r²SCAN+rVV10 run on wurtzite GaN with Zn on 4.17% of the cation sites and Si on 4.17% of the cation sites, stress-free, one quasi-random Ga44Zn2Si2N48 cell, single domain (remark: this method missed its lab check) finished: piezoelectric coefficient d33 = 2.6 pm/V, piezoelectric coefficient d31 = -1.4 pm/V, piezoelectric coefficient d15 = -3.2 pm/V, piezoelectric strain coefficient d33,f of a laterally clamped film, along c = 1.95 pm/V
DFT-PBEsol run on polar orthorhombic Hf0.25Zr0.75O2 (space group 29) with cation-site Ba at 6.25% and compensating O vacancies on 3.12% of the O sublattice, stress-free, one quasi-random Zr23Hf7Ba2O62 cell, single domain, axis 1 the long one and 3 along the polarization as counted from fluorite (remark: not checked against measurements) finished: piezoelectric coefficient d33 = -3.0 pm/V, piezoelectric coefficient d31 = -1.7 pm/V, piezoelectric coefficient d32 = -5.2 pm/V, piezoelectric coefficient d15 = -5.0 pm/V, piezoelectric coefficient d24 = 6.5 pm/V, piezoelectric strain coefficient d33,f of a laterally clamped film, along c = -5.21 pm/V
DFT (LDA) run on wz-AlN:Mg,Sn with 16.7% Mg and 16.7% Sn as percentages of all cation sites, stress-free, one quasi-random Al32Mg8Sn8N48 cell, single domain (remark: the same calculation in r2SCAN+rVV10 missed its lab check) finished: piezoelectric coefficient d33 = 7.7 pm/V, piezoelectric coefficient d31 = -3.3 pm/V, piezoelectric coefficient d15 = -4.6 pm/V, piezoelectric strain coefficient d33,f of a laterally clamped film, along c = 5.45 pm/V
DFT-r2SCAN run on wurtzite GaN with Be on 8.33% of the cation sites and Zr on 8.33% of the cation sites, stress-free, one quasi-random Ga40Be4Zr4N48 cell, single domain (remark: the same calculation in r2SCAN+rVV10 missed its lab check) finished: piezoelectric coefficient d33 = 3.9 pm/V, piezoelectric coefficient d31 = -1.8 pm/V, piezoelectric coefficient d15 = -2.9 pm/V, piezoelectric strain coefficient d33,f of a laterally clamped film, along c = 2.83 pm/V
DFT (LDA) run on polar Pca2₁ phase of Hf0.5Zr0.5O2 with 6.25 cat.% Nb and N on 3.12% of anion sites, stress-free, one quasi-random Hf15Zr15Nb2O62N2 cell, single domain, axis 1 the long one and 3 along the polarization as counted from fluorite (remark: not checked against measurements) finished: piezoelectric coefficient d33 = -2.5 pm/V, piezoelectric coefficient d31 = -1.8 pm/V, piezoelectric coefficient d32 = -2.5 pm/V, piezoelectric coefficient d15 = -2.6 pm/V, piezoelectric coefficient d24 = 9.1 pm/V, piezoelectric strain coefficient d33,f of a laterally clamped film, along c = -3.97 pm/V
DFT-HSE06 run on P-doped wurtzite AlN (2.08% anion substitution), stress-free, Al48PN47 cell, single domain (remark: the same calculation in r2SCAN+rVV10 missed its lab check) finished: piezoelectric coefficient d33 = 5.3 pm/V, piezoelectric coefficient d31 = -2.2 pm/V, piezoelectric coefficient d15 = -2.7 pm/V, piezoelectric strain coefficient d33,f of a laterally clamped film, along c = 4.10 pm/V
DFT-PBEsol run on wurtzite-structure AlN with 6.25% cation-site occupancy by zirconium and 2.08% charge-compensating metal-site vacancies, stress-free, one quasi-random Al44Zr3N48 cell, single domain (remark: the same calculation in r2SCAN+rVV10 missed its lab check) finished: piezoelectric coefficient d33 = 10.4 pm/V, piezoelectric coefficient d31 = -3.8 pm/V, piezoelectric coefficient d15 = -2.9 pm/V, piezoelectric strain coefficient d33,f of a laterally clamped film, along c = 7.58 pm/V
DFT-HSE06 run on Dy-doped wurtzite GaN with Dy on 16.7% of cation sites, stress-free, one quasi-random Ga40Dy8N48 cell, single domain (remark: the same calculation in r2SCAN+rVV10 missed its lab check) finished: piezoelectric coefficient d33 = 6.7 pm/V, piezoelectric coefficient d31 = -3.0 pm/V, piezoelectric coefficient d15 = -3.9 pm/V, piezoelectric strain coefficient d33,f of a laterally clamped film, along c = 4.31 pm/V
DFT-r2SCAN run on Mg-doped wurtzite BeO with Mg on 16.7% of cation sites, stress-free, one quasi-random Be40Mg8O48 cell, single domain (remark: not checked against measurements) finished: piezoelectric coefficient d33 = 3.7 pm/V, piezoelectric coefficient d31 = -1.6 pm/V, piezoelectric coefficient d15 = -1.1 pm/V, piezoelectric strain coefficient d33,f of a laterally clamped film, along c = 2.68 pm/V
DFT-PBEsol run on scandium-doped wurtzite GaN (41.7% of cation sites) with dopants filling consecutive basal planes in turn, stress-free, Ga28Sc20N48 cell, single domain (remark: the same calculation in r2SCAN+rVV10 missed its lab check) finished: piezoelectric coefficient d33 = 7.2 pm/V, piezoelectric coefficient d31 = -3.1 pm/V, piezoelectric coefficient d15 = -5.7 pm/V, piezoelectric strain coefficient d33,f of a laterally clamped film, along c = 4.36 pm/V
DFT-PBEsol run on polar orthorhombic Hf0.5Zr0.5O2 (space group 29) with cation-site Ba at 3.12% and compensating O vacancies on 1.56% of the O sublattice, stress-free, one quasi-random Zr16Hf15BaO63 cell, single domain, axis 1 the long one and 3 along the polarization as counted from fluorite (remark: not checked against measurements) finished: piezoelectric coefficient d33 = -2.3 pm/V, piezoelectric coefficient d31 = -2.3 pm/V, piezoelectric coefficient d32 = -3.3 pm/V, piezoelectric coefficient d15 = -3.1 pm/V, piezoelectric coefficient d24 = 7.7 pm/V, piezoelectric strain coefficient d33,f of a laterally clamped film, along c = -4.08 pm/V
r²SCAN+rVV10 run on wz-AlN:Be,Ge with 25% Be and 25% Ge as percentages of all cation sites, stress-free, one quasi-random Al24Be12Ge12N48 cell, single domain (remark: this method missed its lab check) finished: piezoelectric coefficient d33 = 2.9 pm/V, piezoelectric coefficient d31 = -1.2 pm/V, piezoelectric coefficient d15 = -1.6 pm/V, piezoelectric strain coefficient d33,f of a laterally clamped film, along c = 2.36 pm/V
DFT-r2SCAN run on wz-GaN:Mg,Zr with 25% Mg and 25% Zr as percentages of all cation sites, stress-free, one quasi-random Ga24Mg12Zr12N48 cell, single domain (remark: the same calculation in r2SCAN+rVV10 missed its lab check) finished: piezoelectric coefficient d33 = 26.3 pm/V, piezoelectric coefficient d31 = -9.2 pm/V, piezoelectric coefficient d15 = -3.2 pm/V, piezoelectric strain coefficient d33,f of a laterally clamped film, along c = 14.56 pm/V
DFT-r2SCAN run on Gd-doped wurtzite AlN with Gd on 33.3% of cation sites, stress-free, one quasi-random Al32Gd16N48 cell, single domain (remark: the same calculation in r2SCAN+rVV10 missed its lab check) finished: piezoelectric coefficient d33 = 13.5 pm/V, piezoelectric coefficient d31 = -6.3 pm/V, piezoelectric coefficient d15 = -6.4 pm/V, piezoelectric strain coefficient d33,f of a laterally clamped film, along c = 7.37 pm/V
DFT (LDA) run on polar orthorhombic ZrO2 (space group 29) with cation-site B at 12.5% and compensating O vacancies on 3.12% of the O sublattice, stress-free, one quasi-random Zr28B4O62 cell, single domain, axis 1 the long one and 3 along the polarization as counted from fluorite (remark: not checked against measurements; the polar phase is strongly distorted) finished: piezoelectric coefficient d33 = -1.9 pm/V, piezoelectric coefficient d31 = 0.3 pm/V, piezoelectric coefficient d32 = -1.0 pm/V, piezoelectric coefficient d15 = -0.2 pm/V, piezoelectric coefficient d24 = 9.8 pm/V, piezoelectric strain coefficient d33,f of a laterally clamped film, along c = -2.09 pm/V
DFT-r2SCAN run on wz-Ga0.75Sc0.25N containing compensating V_cation (2.08% of cation sites) and V_N (2.08% of N sites), stress-free, one quasi-random Ga35Sc12N47 cell, single domain (remark: the same calculation in r2SCAN+rVV10 missed its lab check) finished: piezoelectric coefficient d33 = 7.4 pm/V, piezoelectric coefficient d31 = -2.8 pm/V, piezoelectric coefficient d15 = -3.2 pm/V, piezoelectric strain coefficient d33,f of a laterally clamped film, along c = 5.20 pm/V
DFT-HSE06 run on polar Pca2₁ phase of HfO2 with 6.25 cat.% La and F on 3.12% of anion sites, stress-free, one quasi-random Hf30La2O62F2 cell, single domain, axis 1 the long one and 3 along the polarization as counted from fluorite (remark: not checked against measurements) finished: piezoelectric coefficient d33 = -1.9 pm/V, piezoelectric coefficient d31 = -5.4 pm/V, piezoelectric coefficient d32 = -0.9 pm/V, piezoelectric coefficient d15 = -4.8 pm/V, piezoelectric coefficient d24 = 6.2 pm/V, piezoelectric strain coefficient d33,f of a laterally clamped film, along c = -3.49 pm/V
r²SCAN+rVV10 run on polar orthorhombic (Pca21) ZrO2 with La on 3.12% of the cation sites and Nb on 3.12% of the cation sites, stress-free, one quasi-random Zr30LaNbO64 cell, single domain, axis 1 the long one and 3 along the polarization as counted from fluorite (remark: not checked against measurements) finished: piezoelectric coefficient d33 = -3.1 pm/V, piezoelectric coefficient d31 = -3.7 pm/V, piezoelectric coefficient d32 = -2.8 pm/V, piezoelectric coefficient d15 = -3.2 pm/V, piezoelectric coefficient d24 = 9.2 pm/V, piezoelectric strain coefficient d33,f of a laterally clamped film, along c = -5.14 pm/V
DFT-HSE06 run on polar orthorhombic HfO2 (space group 29) with cation-site Sr at 9.38% and compensating O vacancies on 4.69% of the O sublattice, stress-free, one quasi-random Hf29Sr3O61 cell, single domain, axis 1 the long one and 3 along the polarization as counted from fluorite (remark: not checked against measurements; the polar phase is strongly distorted; uncertain, as one strain is very soft; functionals disagree widely) finished: piezoelectric coefficient d33 = -308.9 pm/V
DFT-HSE06 run on Gd-doped wurtzite Al0.67Sc0.33N with Gd on 4.17% of cation sites, stress-free, one quasi-random Al30Sc16Gd2N48 cell, single domain (remark: the same calculation in r2SCAN+rVV10 missed its lab check) finished: piezoelectric coefficient d33 = 25.2 pm/V, piezoelectric coefficient d31 = -9.1 pm/V, piezoelectric coefficient d15 = -2.4 pm/V, piezoelectric strain coefficient d33,f of a laterally clamped film, along c = 13.09 pm/V
DFT-r2SCAN run on Ga-doped wurtzite AlN with Ga on 50% of cation sites, stress-free, one quasi-random Al24Ga24N48 cell, single domain (remark: the same calculation in r2SCAN+rVV10 missed its lab check) finished: piezoelectric coefficient d33 = 3.3 pm/V, piezoelectric coefficient d31 = -1.6 pm/V, piezoelectric coefficient d15 = -2.9 pm/V, piezoelectric strain coefficient d33,f of a laterally clamped film, along c = 2.56 pm/V
DFT (LDA) run on Pca2_1 ZrO2:Ge (6.25% of cation sites) with the dopants placed in successive adjacent cation planes perpendicular to the polar phase's c axis, stress-free, Zr30Ge2O64 cell, single domain, axis 1 the long one and 3 along the polarization as counted from fluorite (remark: not checked against measurements; uncertain, as one strain is very soft) finished: piezoelectric coefficient d33 = -2.8 pm/V, piezoelectric coefficient d31 = -1.9 pm/V, piezoelectric coefficient d32 = -4.1 pm/V, piezoelectric coefficient d15 = -5.5 pm/V, piezoelectric coefficient d24 = 13.8 pm/V
DFT (LDA) run on Ca-doped wurtzite Al0.67Sc0.33N with 6.25% cation substitution and compensating N vacancies on 2.08% of N sites, stress-free, one quasi-random Al29Sc16Ca3N47 cell, single domain (remark: the same calculation in r2SCAN+rVV10 missed its lab check) finished: piezoelectric coefficient d33 = 30.8 pm/V, piezoelectric coefficient d31 = -11.7 pm/V, piezoelectric coefficient d15 = -3.8 pm/V, piezoelectric strain coefficient d33,f of a laterally clamped film, along c = 14.57 pm/V
r²SCAN+rVV10 run on wurtzite Al0.83Sc0.17N with In on 16.7% of the cation sites, stress-free, one quasi-random Al32Sc8In8N48 cell, single domain (remark: this method missed its lab check) finished: piezoelectric coefficient d33 = 9.4 pm/V, piezoelectric coefficient d31 = -3.9 pm/V, piezoelectric coefficient d15 = -3.7 pm/V, piezoelectric strain coefficient d33,f of a laterally clamped film, along c = 6.07 pm/V
DFT-PBEsol run on polar orthorhombic (Pca21) HfO2 with N on 9.38% of the anion sites and compensating vacancies on 4.69% of the O sites, stress-free, Hf32O55N6 cell, single domain, axis 1 the long one and 3 along the polarization as counted from fluorite (remark: not checked against measurements) finished: piezoelectric coefficient d33 = 0.4 pm/V, piezoelectric coefficient d31 = -1.2 pm/V, piezoelectric coefficient d32 = -1.8 pm/V, piezoelectric coefficient d15 = 0.3 pm/V, piezoelectric coefficient d24 = 10.2 pm/V, piezoelectric strain coefficient d33,f of a laterally clamped film, along c = -0.53 pm/V
DFT (LDA) run on polar orthorhombic ZrO2 (space group 29) with cation-site Lu at 18.8% and compensating O vacancies on 4.69% of the O sublattice, stress-free, one quasi-random Zr26Lu6O61 cell, single domain, axis 1 the long one and 3 along the polarization as counted from fluorite (remark: not checked against measurements; the polar phase is strongly distorted; functionals disagree widely) finished: piezoelectric coefficient d33 = -0.6 pm/V, piezoelectric strain coefficient d33,f of a laterally clamped film, along c = -0.37 pm/V
r²SCAN+rVV10 run on polar orthorhombic (Pca21) ZrO2 with Dy on 12.5% of the cation sites and compensating vacancies on 3.12% of the O sites, stress-free, one quasi-random Zr28Dy4O62 cell, single domain, axis 1 the long one and 3 along the polarization as counted from fluorite (remark: not checked against measurements; a more distorted form of the stress-free polar phase is lower) finished: piezoelectric coefficient d33 = -2.2 pm/V, piezoelectric coefficient d31 = 1.3 pm/V, piezoelectric coefficient d32 = -3.2 pm/V, piezoelectric coefficient d15 = 0.5 pm/V, piezoelectric coefficient d24 = 11.4 pm/V, piezoelectric strain coefficient d33,f of a laterally clamped film, along c = -2.91 pm/V
DFT (LDA) run on polar orthorhombic (Pca21) HfO2 with Al on 6.25% of the cation sites and F on 3.12% of the anion sites, stress-free, one quasi-random Hf30Al2O62F2 cell, single domain, axis 1 the long one and 3 along the polarization as counted from fluorite (remark: not checked against measurements) finished: piezoelectric coefficient d33 = -3.3 pm/V, piezoelectric coefficient d31 = -4.1 pm/V, piezoelectric coefficient d32 = -0.4 pm/V, piezoelectric coefficient d15 = -11.3 pm/V, piezoelectric coefficient d24 = 6.9 pm/V, piezoelectric strain coefficient d33,f of a laterally clamped film, along c = -4.53 pm/V
DFT-PBEsol run on wz-GaN:Mg,W with 25% Mg and 8.33% W as percentages of all cation sites, stress-free, one quasi-random Ga32Mg12W4N48 cell, single domain (remark: the same calculation in r2SCAN+rVV10 missed its lab check) finished: piezoelectric coefficient d33 = 5.6 pm/V, piezoelectric coefficient d31 = -2.4 pm/V, piezoelectric coefficient d15 = -3.8 pm/V, piezoelectric strain coefficient d33,f of a laterally clamped film, along c = 3.93 pm/V
DFT (LDA) run on indium-doped wurtzite AlN (8.33% of cation sites) with dopants filling consecutive basal planes in turn, stress-free, Al44In4N48 cell, single domain (remark: the same calculation in r2SCAN+rVV10 missed its lab check) finished: piezoelectric coefficient d33 = 5.7 pm/V, piezoelectric coefficient d31 = -2.5 pm/V, piezoelectric coefficient d15 = -3.7 pm/V, piezoelectric strain coefficient d33,f of a laterally clamped film, along c = 4.21 pm/V
DFT-PBEsol run on Ca-doped wurtzite Zn0.67Mg0.33O with Ca on 4.17% of cation sites, stress-free, one quasi-random Zn30Mg16Ca2O48 cell, single domain (remark: the same calculation in r2SCAN+rVV10 missed its lab check) finished: piezoelectric coefficient d33 = 18.0 pm/V, piezoelectric coefficient d31 = -8.1 pm/V, piezoelectric coefficient d15 = -11.4 pm/V, piezoelectric strain coefficient d33,f of a laterally clamped film, along c = 8.52 pm/V
DFT-HSE06 run on Y-doped wurtzite Al0.83Sc0.17N with Y on 12.5% of cation sites, stress-free, one quasi-random Al34Sc8Y6N48 cell, single domain (remark: the same calculation in r2SCAN+rVV10 missed its lab check) finished: piezoelectric coefficient d33 = 17.6 pm/V, piezoelectric coefficient d31 = -6.7 pm/V, piezoelectric coefficient d15 = -3.0 pm/V, piezoelectric strain coefficient d33,f of a laterally clamped film, along c = 10.07 pm/V